Computed values

At the rVV10 level, AsSe2 (P21) shows a volume of 26 Å³ per atom. At the LDA level, Hf2Ge (I4/mcm) shows a volume of 18 Å³ per atom. According to r2SCAN+D4, SiTe2 (Ibam) has a volume of 35 Å³ per atom. According to PBEsol, MgCu2SiTe4 (I-42m) has a volume of 27 Å³ per atom.